Formula, Symmetry, Case, Theory, Remark, Formation energy [eV]
NbTiK2O6, No. 99, "Vac_O⁰ center (site 4 of 4), 30-atom simulation cell, with respect to the elemental phases", DFT (PBEsol), doubtful, 0.1
Al2Ga5As4Sb3, No. 1, "Sb_Al⁰ center (next to 3 As and 1 Sb), 42-atom simulation cell, with respect to the elemental phases", MACE-MPA-0 (machine-learned potential), -, 1.4
Nb2RuSi2, C2/m, "neutral H interstitial, 30-atom cell, from the pure elements", r2SCAN meta-GGA, -, -0.3
ScGa4Al3N8, Cm, "neutral Ga-on-Al antisite (site 2 of 3), 32-atom cell, from the pure elements", r2SCAN meta-GGA, -, 1.9
V2MnBaLi2O8, No. 147, "Li_i⁰ center, 42-atom simulation cell, with respect to the elemental phases", vdW-DF2, doubtful: it includes the strain energy of another functional's geometry, 0.1
HfScN2, No. 166, "Vac_Hf⁰ center, 28-atom simulation cell, with respect to the elemental phases", PET-MAD-S 1.6 (machine-learned potential), -, 3.0
Al8CuPt2Ir, No. 21, "Vac_Pt⁰ center (next to 8 Al and 2 Cu), 36-atom simulation cell, with respect to the elemental phases", r2SCAN+SOC, doubtful: it includes the strain energy of another functional's geometry, 2.8
SnScO2, No. 166, "Vac_Sn⁰ center, 28-atom simulation cell, with respect to the elemental phases", GAM, doubtful: it includes the strain energy of another functional's geometry, 0.3
Sc3URe8, P3m1, "neutral Re-on-Sc antisite (next to 12 Re, 1 Sc and 3 U), 36-atom cell, from the pure elements", r2SCAN meta-GGA, doubtful: it includes the strain energy of another functional's geometry, 2.5
Sn3Ge13, No. 8, "Vac_Ge⁰ center (site 4 of 9), 32-atom host supercell, Sn-rich regime", PET-OMat-S (machine-learned potential), -, 2.1
NiPt9Ta2, No. 123, "Ta_Pt⁰ center (site 1 of 4), 24-atom simulation cell, with respect to the elemental phases", DFT (PBEsol), -, -1.6
Bi2ScBa3O9, No. 164, "Vac_Bi⁰ center, 30-atom simulation cell, with respect to the elemental phases", optB88-vdW, doubtful: it includes the strain energy of another functional's geometry, 7.8
ZnSb2Te, No. 160, "Zn_Te⁰ center, 28-atom simulation cell, with respect to the elemental phases", rVV10, -, 2.2
Ga3ZnZr2, No. 166, "Zn_Ga⁰ center, 24-atom simulation cell, with respect to the elemental phases", DFT (PBEsol), -, 0.2
MgPtPdAg, Pmmm, "neutral Ag-on-Pt antisite, 32-atom cell, from the pure elements", HSE06 hybrid DFT, doubtful: it includes the strain energy of another functional's geometry, 0.4
AgPdLa2Ge2, No. 187, "N_i⁰ center, 24-atom simulation cell, with respect to the elemental phases", DFT (PBEsol), -, -0.9
Si4C3Ge, No. 31, "Vac_Si⁰ center (next to 3 C and 1 Ge), 32-atom simulation cell, with respect to the elemental phases", r2SCAN+SOC, doubtful: it includes the strain energy of another functional's geometry, 0.6
IrLa2, No. 164, "La_i⁰ center, 27-atom host supercell, La-rich regime", r2SCAN+D3(BJ), -, 1.4
AlZn4Sr2Ge3, No. 115, "Vac_Zn⁰ center (site 3 of 3), 30-atom simulation cell, with respect to the elemental phases", BEEF-vdW, doubtful: it includes the strain energy of another functional's geometry, 0.5
InHf4Te8, No. 166, "Vac_Hf⁰ center (site 1 of 2), 26-atom simulation cell, with respect to the elemental phases", DFT (PBEsol), doubtful, 2.4
Han purple (BaCuSi2O6), No. 139, "Cu_Si⁰ center, 40-atom simulation cell, with respect to the elemental phases", r2SCAN meta-GGA, -, 8.9
In3GaN4, R-3m, "neutral Ga-on-In antisite (site 2 of 2), 32-atom cell, from the pure elements", r2SCAN meta-GGA, -, -0.1
Ni2FeS4, No. 141, "Ni_S⁰ center, 28-atom simulation cell, with respect to the elemental phases", AM05, doubtful: it includes the strain energy of another functional's geometry, 3.5
ZnMg2O3, No. 40, "Vac_Zn⁰ center, 24-atom simulation cell, with respect to the elemental phases", r2SCAN meta-GGA, -, 6.4